Calculated properties

At the r²SCAN+rVV10 level, Ba2MgAsP [Cmc21] (remark: without LO-TO splitting) shows a highest-frequency Γ mode without LO–TO splitting of 282 1/cm.
At the r²SCAN+rVV10 level, AuLaTe2 [Pbcm] (T = 300 K) shows a frequency at which the normalised accumulated lattice thermal conductivity for 100 nm crystallites reaches 50% of 35 1/cm and a frequency at which the normalised accumulated lattice thermal conductivity for 100 nm crystallites reaches 90% of 98 1/cm.